DFT results

According to HSE, double perovskite NaLaMgWO6 in C2/m, No. 12 has a computed lowest direct bandgap of 4.69 eV and a computed SOC-corrected band gap of 4.58 eV.
At the r²SCAN level, InSe in I4/mmm, No. 139 shows a ρ of 6.43 g cm⁻³, a formation energy with respect to competing phases of 76 meV per atom and an E_coh per atom of 3.07 eV per atom. Experimentally, InSe (phase not stated) has a density of 5.55 g/cm³.
According to r²SCAN, a dilute solid solution of copper in Ta4Mo3Ir in Pmmm, No. 47 has a dissolution energy of copper of 0.75 eV, a Cu solution enthalpy at saturation of 0.75 eV, a volume change per Cu solute atom of -1.5 Å3 and a heat of solution at saturation minus that from the element of 0.00 eV.
At the an optimally tuned hybrid (PBE-based, with a spin-orbit correction) level, SnB4O7 in Pmn21, No. 31 shows an excess of the minimum direct energy gap over E_g as predicted by the optimally tuned hybrid of 0.66 eV.
According to HSE06+D3, Cd5OS4 in Cmc21, No. 36 has an enthalpy of formation of -0.77 eV per atom.
According to r2SCAN+rVV10, the (011) facet of Li2B2Se5 in Cmcm, No. 63 has a surface formation energy of 0.21 J m⁻².
At the r2SCAN+rVV10 level, InSbS3 in Pnma, No. 62 shows a modulus of elasticity in shear of 19 GPa and a tensile modulus of 49 GPa.
At the a fit to the RPA's screening (on r2SCAN's bands) level, Mg3Mo2O9 in P21/m, No. 11 shows a reciprocal screening length of 1.31 Å⁻¹.
According to HSE, natisite-type Li2VSiO5 has a computed E_g of 3.99 eV.
At the the study of adsorption in HSE06+D4 (starting from r2SCAN's structures) level, the (010) surface of CaAl2O4 in P21/m (slab: large) (remark: at this coverage) shows an adsorption energy ΔE_H calculated with HSE06+D4 of 1.68 eV.
According to RPBE, the (010) facet of LuNiGa2 in Cmcm, No. 63 has a DFT-RPBE adsorption energy E_ads of O of -1.47 eV, a RPBE-calculated adsorption energy E_ads for CO of -1.01 eV and an E_ads(O) − E_ads(CO) (RPBE) of -0.46 eV.
At the r²SCAN level, WO3 in P21/c, No. 14 shows a ρ of 7.25 g cm⁻³, a formation energy with respect to competing phases of -60 meV per atom and an E_coh per atom of 6.42 eV per atom. When WO3 (triclinic, P-1) is measured, the density is 7.16 g/cm³ and the cohesive energy is 6.3084 eV per atom (0 K).
According to r2SCAN's harmonic phonons, Ga2SiTe in I-42d has a zero-point renormalization of the band gap at fixed lattice parameters (r2SCAN phonons) of -46 meV and an electron–phonon band gap shift at 300 K from r2SCAN phonons, excluding thermal expansion of -113 meV.
At the derived from HSE06, and from a hydrogen-like model (on r2SCAN's band mass), and from the study of a defect (r2SCAN, against HSE06's band edges) level, a H_i center in In3AlO6 in R-3, No. 148 shows a H⁺ formation energy at the hydrogen donor level of 1.73 eV.
According to r2SCAN+rVV10, Mn2VO5 in Pnma has a bulk modulus K of 125 GPa.
According to r²SCAN, GeSi3O8 in P3221 has a mean atomic volume of 12.8 A^3/atom.
At the r²SCAN level, Sc2AlTe in Cmcm, No. 63 shows an enthalpy of formation of -0.88 eV per atom.
At the r2SCANh level, Ca2SiSe4 in Pnma, No. 62 shows a mean atomic volume of 28.3 A^3/atom.
At the r²SCAN level, NaTiTaSi2O8(SO4) in Cc, No. 9 shows a ρ of 3.63 g cm⁻³, a formation energy with respect to competing phases of 45 meV per atom and an E_coh per atom of 6.00 eV per atom.
At the r2SCAN+rVV10 level, MgBeSi2P4 in I-4, No. 82 shows an energy cost of the most favourable interchange of two atoms of different species of -0.25 eV.
According to HSE, Ag2ICl4 in C2/m, No. 12 has a computed E_g of 0.00 eV.
At the r2SCAN+rVV10 level, the (103) facet of Cu2AlBSe4 in I-4, No. 82 shows a surface formation energy of 0.69 J m⁻².
At the r²SCAN level, V4Ru5Zn in R-3m, No. 166 shows an enthalpy of formation of -0.36 eV per atom.
At the r²SCAN level, monoclinic NaSbS2 shows an enthalpy of formation of -0.81 eV per atom.
At the r²SCAN level, GdP5 in P21/m, No. 11 shows a ρ of 4.17 g cm⁻³ and an E_coh per atom of 4.13 eV per atom.
At the r2SCAN+rVV10 level, the (110) facet of chalcopyrite CuGaSe2 in I-42d, No. 122 shows an electron affinity at the semilocal level of 4.49 eV and an ionisation energy I at the semilocal level of 5.08 eV. In experiments on CuGaSe2 (I-42d), the electron affinity is 4 eV.
According to r²SCAN, Zr2PSe2 in R-3m, No. 166 has a mean atomic volume of 23.1 A^3/atom.
At the r2SCAN+rVV10 level, BaLa2ZnO5 in I4/mcm, No. 140 shows a modulus of elasticity in shear of 61 GPa and a tensile modulus of 158 GPa.
At the the study of doping limits (r2SCAN, against HSE06's band edges) level, Sr3CaO4 in Pm-3m, No. 221 shows an n-type doping limit below the conduction band minimum of 0.566 eV and a p-type pinning energy relative to the VBM of 0.27 eV.
According to r²SCAN, Sr2Sc2(B2O5)(BO3)2 in P-1, No. 2 has a ρ of 3.65 g cm⁻³, a formation energy with respect to competing phases of -1 meV per atom and an E_coh per atom of 6.70 eV per atom.
At the GGA-PBEsol level, Sc2OsIr in Fm-3m, No. 225 shows an enthalpy of formation of -0.68 eV per atom.
According to r²SCAN, V3MnIr4 in Cmmm, No. 65 has an enthalpy of formation of -0.54 eV per atom.